Simulation summary

We ran r2SCAN+rVV10 on Pca2₁ HfO2 with 6.25% Lu on cation sites, compensated by vacancies on 1.56% of O sites ((111) epitaxial film, 0% biaxial strain, alloy modeled by one Hf30Lu2O63 SQS, polarization reversal of 32 formula units along the lowest path found without constraints) (remark: not checked against measurements) and found that its transition-state energy for polarization switching, relative to the initial polar state is 48.0 meV per formula unit.

When Pca2₁ Hf0.5Zr0.5O2 with 3.12% Mg on cation sites, compensated by vacancies on 1.56% of O sites (Zr16Hf15MgO63 SQS (one configuration), (001) film strained biaxially by +1%, collective polarization reversal, o-t-o path) is calculated with r²SCAN (remark: not checked against measurements), the transition-state energy for polarization switching, relative to the initial polar state is 50.0 meV per formula unit, the relative energy of the reversed state (initial state = 0, dopants not redistributed) is 10.1 meV per formula unit and the c-axis spontaneous polarization, half the polarization change on switching is 44.3 μC/cm2.

When wurtzite AlN containing 33.3 at.% yttrium relative to total cations ((0001) epitaxial film, -2% biaxial strain, alloy modeled by one Al32Y16N48 SQS, polarization reversal of 48 formula units along the lowest path found without constraints) is calculated with PBEsol (remark: not checked against measurements), the transition-state energy for polarization switching, relative to the initial polar state is 28.6 meV per formula unit.

We ran LDA on Pca2₁ Hf0.25Zr0.75O2 with 6.25% Ba on cation sites, compensated by vacancies on 3.12% of O sites (no applied stress, one quasirandom Zr23Hf7Ba2O62 supercell, lowest-energy route found for polarity inversion of 32 f.u., path unconstrained) (remark: not checked against measurements) and found that its transition-state energy for polarization switching, relative to the initial polar state is 22.3 meV per formula unit.

We ran LDA on polar orthorhombic (Pca21) HfO2 with La on 6.25% of the cation sites and compensating vacancies on 1.56% of the O sites ((111) film at 0% biaxial strain, one quasi-random Hf30La2O63 cell, uniform polarization reversal with the polar and spacer layers swapping roles) (remark: not checked against measurements; another path to the same state is lower) and found that its transition-state energy for polarization switching, relative to the initial polar state is 63.5 meV per formula unit.

We ran r²SCAN on ZrO2:Ti (Pca2₁, Ti on 12.5% of cation sites) (Zr28Ti4O64 SQS (one configuration), (111) film strained biaxially by +2%, collective polarization reversal, o-t-o path) (remark: not checked against measurements; the polar phase is strongly distorted) and found that its transition-state energy for polarization switching, relative to the initial polar state is 28.5 meV per formula unit, its relative energy of the reversed state (initial state = 0, dopants not redistributed) is 18.7 meV per formula unit and its c-axis spontaneous polarization, half the polarization change on switching is 34.3 μC/cm2.

We ran PBEsol on wurtzite AlN alloyed with Ca and Ti at 8.33% and 8.33% of the cation sites, respectively (+3% biaxially strained (0001) film, disorder represented by a single Al40Ca4Ti4N48 SQS, concerted polarization flip through the flat-layered hexagonal structure) (remark: not checked against measurements) and found that its transition-state energy for polarization switching, relative to the initial polar state is 136.4 meV per formula unit, its relative energy of the reversed state (initial state = 0, dopants not redistributed) is 13.9 meV per formula unit and its c-axis spontaneous polarization, half the polarization change on switching is 109.1 μC/cm2.

We ran PBEsol on wurtzite Zn0.67Mg0.33O with Ca on 16.7% of the cation sites (stress-free, one quasi-random Zn24Mg16Ca8O48 cell, uniform polarization reversal through the layered hexagonal structure) (remark: not checked against measurements; probably an upper bound) and found that its transition-state energy for polarization switching, relative to the initial polar state is 29.5 meV per formula unit.

We ran PBEsol on wurtzite Al0.75Sc0.25N alloyed with Si at 4.17% of the metal sites and C at 4.17% of the non-metal sites (no applied stress, one quasirandom Al34Sc12Si2C2N46 supercell, lowest-energy route found for polarity inversion of 48 f.u., path unconstrained) (remark: not checked against measurements) and found that its transition-state energy for polarization switching, relative to the initial polar state is 82.6 meV per formula unit.

We ran LDA on Hf0.5Zr0.5O2 (polar orthorhombic, No. 29) doped with Mg and Ta on 6.25% and 12.5% of the cation sites respectively (zero external stress, single Hf13Zr13Ta4Mg2O64 SQS cell, concerted ferroelectric switching by O migration across the cation layers via Pbcm) (remark: not checked against measurements) and found that its transition-state energy for polarization switching, relative to the initial polar state is 152.1 meV per formula unit, its relative energy of the reversed state (initial state = 0, dopants not redistributed) is 4.0 meV per formula unit and its c-axis spontaneous polarization, half the polarization change on switching is 68.7 μC/cm2.

We ran PBEsol on Pca2₁ Hf0.5Zr0.5O2 with 12.5% Gd on cation sites, compensated by vacancies on 3.12% of O sites ((001) epitaxial film, 0% biaxial strain, alloy modeled by one Hf14Zr14Gd4O62 SQS, polarization reversal of 32 formula units along the lowest path found without constraints) (remark: not checked against measurements) and found that its transition-state energy for polarization switching, relative to the initial polar state is 62.2 meV per formula unit.

When Pca21-phase HfO2 with lanthanum on 6.25% of its cation sites, 1.56% of its O sites vacant to compensate and a further 1.56% vacant without compensation (fully relaxed at zero stress, one Hf30La2O62 special quasirandom structure, uniform switching path that exchanges the polar and spacer layers) is calculated with HSE06 on r2SCAN+rVV10 geometries (remark: not checked against measurements; an electronic state is unsure), the transition-state energy for polarization switching, relative to the initial polar state is 71.4 meV per formula unit.

When HfO2 (polar orthorhombic, No. 29) doped with La and V on 6.25% and 6.25% of the cation sites respectively (zero external stress, single Hf28La2V2O64 SQS cell, concerted ferroelectric switching by O migration across the cation layers via Pbcm) is calculated with r2SCAN+rVV10 (remark: not checked against measurements), the transition-state energy for polarization switching, relative to the initial polar state is 128.4 meV per formula unit, the relative energy of the reversed state (initial state = 0, dopants not redistributed) is 14.6 meV per formula unit and the c-axis spontaneous polarization, half the polarization change on switching is 78.2 μC/cm2.

When polar orthorhombic (Pca21) Hf0.5Zr0.5O2 with Al on 6.25% of the cation sites and W on 3.12% of the cation sites (stress-free, one quasi-random Zr15Hf14Al2WO64 cell, uniform polarization reversal through the tetragonal structure) is calculated with LDA (remark: not checked against measurements; the tetragonal structure is distorted), the transition-state energy for polarization switching, relative to the initial polar state is 36.4 meV per formula unit, the relative energy of the reversed state (initial state = 0, dopants not redistributed) is 10.6 meV per formula unit and the c-axis spontaneous polarization, half the polarization change on switching is 52.0 μC/cm2.

When AlN (wurtzite), Hf content 6.25% of cation sites, compensating cation vacancies 2.08% of cation sites ((0001) epitaxial film, -1% biaxial strain, alloy modeled by one Al44Hf3N48 SQS, polarization reversal of 48 formula units along the lowest path found without constraints) is calculated with HSE06 on r2SCAN+rVV10 geometries (remark: not checked against measurements), the transition-state energy for polarization switching, relative to the initial polar state is 80.6 meV per formula unit.

We ran r2SCAN+rVV10 on wurtzite AlN with Ga on 16.7% of the cation sites and La on 16.7% of the cation sites (stress-free, one quasi-random Al32Ga8La8N48 cell, uniform polarization reversal through the layered hexagonal structure) (remark: not checked against measurements) and found that its transition-state energy for polarization switching, relative to the initial polar state is 344.1 meV per formula unit, its relative energy of the reversed state (initial state = 0, dopants not redistributed) is 6.3 meV per formula unit and its c-axis spontaneous polarization, half the polarization change on switching is 121.7 μC/cm2.

When wurtzite AlN with Mg on 16.7% of the cation sites and Ti on 16.7% of the cation sites ((0001) film at +3% biaxial strain, one quasi-random Al32Mg8Ti8N48 cell, lowest unconstrained path found for polarization reversal in 48 formula units) is calculated with r²SCAN (remark: not checked against measurements), the transition-state energy for polarization switching, relative to the initial polar state is 55.5 meV per formula unit.

When Pca2₁ Hf0.5Zr0.5O2 with 6.25% Tm on cation sites, compensated by vacancies on 1.56% of O sites (zero external stress, single Hf15Zr15Tm2O63 SQS cell, concerted ferroelectric switching by O migration across the cation layers via Pbcm) is calculated with r2SCAN+rVV10 (remark: not checked against measurements), the transition-state energy for polarization switching, relative to the initial polar state is 148.5 meV per formula unit, the relative energy of the reversed state (initial state = 0, dopants not redistributed) is 3.3 meV per formula unit and the c-axis spontaneous polarization, half the polarization change on switching is 66.4 μC/cm2.

We ran r²SCAN on polar orthorhombic (Pca21) Hf0.5Zr0.5O2 with Sr on 3.12% of the cation sites and compensating vacancies on 1.56% of the O sites ((111) film at +2% biaxial strain, one quasi-random Zr16Hf15SrO63 cell, uniform polarization reversal with the polar and spacer layers swapping roles) (remark: not checked against measurements; another path to the same state is lower) and found that its transition-state energy for polarization switching, relative to the initial polar state is 48.4 meV per formula unit.

We ran r2SCAN+rVV10 on polar orthorhombic (Pca21) HfO2 with Ti on 12.5% of the cation sites ((111) film at 0% biaxial strain, one quasi-random Hf28Ti4O64 cell, uniform polarization reversal through the tetragonal structure) (remark: not checked against measurements; the tetragonal structure is distorted) and found that its transition-state energy for polarization switching, relative to the initial polar state is 65.6 meV per formula unit, its relative energy of the reversed state (initial state = 0, dopants not redistributed) is 2.4 meV per formula unit, its c-axis spontaneous polarization, half the polarization change on switching is 54.5 μC/cm2 and its Ps (⊥ film plane) is 31.8 μC/cm2.

We ran HSE06 on r2SCAN+rVV10 geometries on polar orthorhombic (Pca21) HfO2 with Sr on 3.12% of the cation sites, compensating vacancies on 1.56% of the O sites and uncompensated vacancies on 3.12% of the O sites (stress-free, one quasi-random Hf31SrO61 cell, lowest unconstrained path found for polarization reversal in 32 formula units) (remark: not checked against measurements; may be too high; the saddle is unconfirmed; a path that begins at a vacancy wasn't tried) and found that its transition-state energy for polarization switching, relative to the initial polar state is 55.1 meV per formula unit.

We ran PBEsol on wurtzite Al0.67Sc0.33N alloyed with Ca and Si at 8.33% and 8.33% of the cation sites, respectively (unstressed, one Al24Sc16Si4Ca4N48 SQS, uniform polarity inversion across the flat-layer hexagonal state) (remark: not checked against measurements) and found that its transition-state energy for polarization switching, relative to the initial polar state is 83.0 meV per formula unit, its relative energy of the reversed state (initial state = 0, dopants not redistributed) is 6.1 meV per formula unit and its c-axis spontaneous polarization, half the polarization change on switching is 106.5 μC/cm2.

When vacancy-compensated, anion-doped Pca2₁ Hf0.5Zr0.5O2 with N on 3.12% of anion sites and 1.56% of O sites empty ((111) film, -2% biaxial strain, Hf16Zr16O61N2 SQS cell, homogeneous polarization switching via Pbcm with O crossing the cation planes) is calculated with r²SCAN (remark: not checked against measurements), the transition-state energy for polarization switching, relative to the initial polar state is 165.2 meV per formula unit, the relative energy of the reversed state (initial state = 0, dopants not redistributed) is 22.0 meV per formula unit and the c-axis spontaneous polarization, half the polarization change on switching is 67.2 μC/cm2.

When Hf0.5Zr0.5O2:Ti (Pca2₁, Ti on 12.5% of cation sites) ((111) film, -2% biaxial strain, Hf14Zr14Ti4O64 SQS cell, homogeneous polarization switching via Pbcm with O crossing the cation planes) is calculated with PBEsol (remark: not checked against measurements), the transition-state energy for polarization switching, relative to the initial polar state is 104.6 meV per formula unit, the relative energy of the reversed state (initial state = 0, dopants not redistributed) is -2.2 meV per formula unit and the c-axis spontaneous polarization, half the polarization change on switching is 65.8 μC/cm2.

We ran r²SCAN on Pca2₁ Hf0.5Zr0.5O2 with 6.25% Er on cation sites, compensated by vacancies on 1.56% of O sites ((001)-oriented film at +2% epitaxial strain, biaxial, one Hf15Zr15Er2O63 special quasirandom structure, uniform switching in which polar layers become spacers and vice versa) (remark: not checked against measurements; probably an upper bound) and found that its transition-state energy for polarization switching, relative to the initial polar state is 9.6 meV per formula unit.

We ran LDA on ZrO2 (orthorhombic, Pca21, polar) with 1.56% of the anions replaced by Se (unstressed, Zr32O63Se simulation cell, polarization switching of 32 f.u. along the lowest unconstrained path identified) (remark: not checked against measurements) and found that its transition-state energy for polarization switching, relative to the initial polar state is 37.4 meV per formula unit.

When HfO2 (polar orthorhombic, No. 29) doped with Sc and V on 3.12% and 3.12% of the cation sites respectively (0 GPa, one Hf30ScVO64 quasirandom supercell, spatially uniform +P to −P switching, tetragonal pathway) is calculated with r²SCAN (remark: not checked against measurements), the transition-state energy for polarization switching, relative to the initial polar state is 61.0 meV per formula unit, the relative energy of the reversed state (initial state = 0, dopants not redistributed) is -1.2 meV per formula unit and the c-axis spontaneous polarization, half the polarization change on switching is 47.7 μC/cm2.

When Pca2₁ Hf0.25Zr0.75O2 with 6.25% Gd on cation sites, compensated by vacancies on 1.56% of O sites (fully relaxed at zero stress, one Zr23Hf7Gd2O63 special quasirandom structure, uniform switching path that exchanges the polar and spacer layers) is calculated with HSE06 on r2SCAN+rVV10 geometries (remark: not checked against measurements), the transition-state energy for polarization switching, relative to the initial polar state is 36.8 meV per formula unit.

We ran r²SCAN on polar orthorhombic (Pca21) ZrO2 ((011) film at +2% biaxial strain, lowest unconstrained path found for polarization reversal in 32 formula units) (remark: not checked against measurements) and found that its transition-state energy for polarization switching, relative to the initial polar state is 25.8 meV per formula unit.

When wurtzite GaN alloyed with Zn and Hf at 16.7% and 16.7% of the cation sites, respectively ((0001) epitaxial film, +2% biaxial strain, alloy modeled by one Ga32Zn8Hf8N48 SQS, polarization reversal of 48 formula units along the lowest path found without constraints) is calculated with HSE06 on r2SCAN+rVV10 geometries (remark: not checked against measurements), the transition-state energy for polarization switching, relative to the initial polar state is 73.8 meV per formula unit.

We ran PBEsol on HfO2 (polar orthorhombic, No. 29) doped with Y and Ta on 6.25% and 6.25% of the cation sites respectively ((001) epitaxial film, +2% biaxial strain, alloy modeled by one Hf28Y2Ta2O64 SQS, polarization reversal of 32 formula units along the lowest path found without constraints) (remark: not checked against measurements; the path passes a structure below both polar states; its saddle is one of uniform reversal) and found that its transition-state energy for polarization switching, relative to the initial polar state is 10.5 meV per formula unit.

We ran LDA on ferroelectric orthorhombic (Pca2_1) ZrO2 with 1.56% uncompensated oxygen vacancies (per O site) ((111) film strained -2% biaxially, Zr32O63 model cell, uniform switching in which each polar layer turns spacer and each spacer turns polar) (remark: not checked against measurements) and found that its transition-state energy for polarization switching, relative to the initial polar state is 31.3 meV per formula unit, its relative energy of the reversed state (initial state = 0, dopants not redistributed) is 6.0 meV per formula unit and its c-axis spontaneous polarization, half the polarization change on switching is 61.5 μC/cm2.